{"compound": "Sr3MgAg2", "space_group": "#123", "method": "PBEsol", "min. optical phonon freq. at Γ (imag. as negative) [cm^-1]": 48.93}